With HISS, we obtain for oxygen interstitial (O_i) in amorphous In-Zn oxide with In:Zn = 1:1 (at a site where it rests at charge 0 as a peroxide ion, with O bonded to In at 2.19 Å, In at 2.23 Å, In at 2.30 Å, and O bonded to Zn at 1.99 Å, In at 2.27 Å, Fermi level at the conduction band minimum, against ½O2) (remark: a learned potential made the glass; not checked against measurements, and a related check on crystals missed; one site in one model; includes a lasting rearrangement of the glass) a formation energy (charge -2) of -1.51 eV.
Calculations on an isolated neutral La–Bi atom pair (lowest state identified, atoms colliding head-on, vs. initial relative kinetic energy) with scalar-relativistic LDA (remark: not checked against measurements; lacks spin-orbit coupling, which matters here) yield a distance of closest approach (at 1 eV) of 2.169 Å, a distance of closest approach (at 3 eV) of 2.088 Å, a distance of closest approach (at 10 eV) of 1.911 Å, a distance of closest approach (at 30 eV) of 1.665 Å and a distance of closest approach (at 100 eV) of 1.342 Å.
With PBE0-D3(BJ)/SMD//B3LYP-D4 with 12 explicit outer waters, we obtain for the aqueous ligand exchange reaction [Si(C2H4NO2)(OH)5]²⁻ + C2H5NO2 → [Si(C2H4NO2)2(OH)4]²⁻ + H2O (ligand, in any protonation state: glycinate) (remark: not checked against measurements, and ωB97M-V/SMD's mean absolute error on binding constants is 1.8 log units) a log10 of the equilibrium constant at 25 °C of -2.0.
Calculations on the reaction SiH4(g) → SiH3* + H* (dissociative adsorption) at the two atoms of the upper terrace's last dimer (bare Si and bare Si) on clean stepped Si(001)-2×1 with rebonded SB steps (4.73 nm² simulation cell) with r2SCAN+rVV10 (remark: the steps were kept buckled, though a level form with spins is lower in some methods) yield a zero-point correction to the activation barrier (from the adsorbed state) of 0.00 eV, a zero-point correction to the transition-state energy (relative to the separated reactants) of 0.02 eV, a zero-point correction to the adsorption energy before reaction of 0.02 eV and a zero-point correction to the reaction energy (from the separated reactants to the product) of 0.06 eV.
Calculations on an O atom (bonded to 2 In and 2 Zn; 2.80 Å from the defect) at an O vacancy (charge +2; the missing O was bonded to 2 In and 2 Zn; nearest metals Zn at 2.3 Å, In at 2.4 Å, Zn at 2.5 Å, In at 2.6 Å and Zn at 3.0 Å) in amorphous In-Ga-Zn oxide (In:Ga:Zn = 5:1:6) with LAK on r2SCAN geometries (remark: such values missed their lab check; a learned potential made the glass) yield a quadrupole coupling C_Q of ¹⁷O of -1.97 MHz.
Calculations on an isolated neutral Na–Cl atom pair (zero of energy at infinitely separated atoms, lowest electronic state obtained) with scalar-relativistic CCSD(T) (remark: not checked against measurements) yield an interaction energy (1.5 Å apart) of 5.408 eV, an interaction energy (1.6 Å apart) of 2.195 eV, an interaction energy (1.8 Å apart) of -1.633 eV and an interaction energy (2 Å apart) of -3.336 eV.
Calculations on V_O defect in amorphous InGaZnO4 with a low density of 4.75 g/cm³ (168-atom supercell, sample 1) with HSE06 (remark: a learned potential made the glass; not checked against measurements) yield a long-range migration barrier from the deepest site (charge +2) of 1.52 eV.
With r2SCAN, we obtain for polar orthorhombic (Pca21) ZrO2 with Y on 12.5% of the cation sites and compensating vacancies on 3.12% of the O sites ((001) film at +2% biaxial strain, one quasi-random Zr28Y4O62 cell, single domain, axis 1 the long one and 3 along the polarization as counted from fluorite) (remark: not checked against measurements; a more distorted form of the stress-free polar phase is lower) a piezoelectric constant e33 of -1.63 C/m², a piezoelectric constant e31 of -2.31 C/m², a piezoelectric constant e32 of -1.65 C/m², a piezoelectric constant e15 of -0.35 C/m² and a piezoelectric constant e24 of 0.54 C/m².
Calculations on the reaction IrOF3(g) → IrF3(g) + O(g) with B2GP-PLYP-D3(BJ)//ωB97X-D3(BJ) (remark: not checked against measurements) yield a bond dissociation energy at 0 K of 4.36 eV.
Calculations on rock salt lanthanum monotelluride [Fm-3m, cubic] with r2SCAN + Boltzmann transport with electron-phonon scattering (remark: this method missed its lab check on Hall coefficients for a constant mean free path; without dispersion, so weakly bound layers or chains may lie too far apart) yield an ordinary weak-field Hall coefficient at 295 K (negative if electron-like) of -3.95 ×10⁻¹⁰ m³/C and a phonon-limited Hall mobility at 295 K of 14 cm²/(V s).
With rev-vdW-DF2, we obtain for an adlayer of chd on Ru/Si-terminated CsCl-type RuSi(110) (1.7 nm² cell, chd: 1,3-cyclohexadiene) a work function (2.4 per nm²) of 3.60 eV and a mean Bader charge per adsorbate (2.4 per nm²) of -0.43 e.
Calculations on an isolated Al adatom at a close-packed step edge of Mo(110) with PBEsol yield an energy at the step's foot relative to the terrace of -0.856 eV.
Calculations on the gas-phase dissociative electron attachment e⁻ + GaMe2(OSiH3) → GaMe2⁻ + SiH3O with r2SCAN-D4//ωB97X-D3(BJ) (remark: not checked against measurements) yield a thermochemical threshold energy at 0 K of 3.83 eV.
Calculations on In-doped wurtzite Al0.67Sc0.33N with In on 4.17% of cation sites (zero external stress, random alloy modelled by one Al30Sc16In2N48 SQS) with r2SCAN+rVV10 yield a volume per cation site of 23.40 Å³, a c/a ratio of 1.534 and a mean internal parameter u of 0.3943.
Calculations on a Ga atom (bonded to 5 O; to 4 O without the defect; 2.96 Å from the defect) at interstitial H (charge -1; as H on metal; nearest metals Zn at 1.6 Å, Ga at 1.9 Å, Zn at 2.3 Å, Ga at 2.8 Å and Ga at 3.0 Å) in amorphous In-Ga-Zn oxide (In:Ga:Zn = 2:3:1) with LAK on r2SCAN geometries (remark: such values missed their lab check; a learned potential made the glass; usually not the lowest form at this charge) yield a quadrupole coupling C_Q of ⁷¹Ga of -20.4 MHz.
Calculations on the gas-phase silylation Al(CH3)2Cl + Si2H6 → Al(SiH3)(CH3)Cl + SiH3CH3 with PW6B95-D3(BJ)//ωB97X-D3(BJ) (remark: not checked against measurements) yield a reaction enthalpy at 298 K of 3.7 kJ/mol.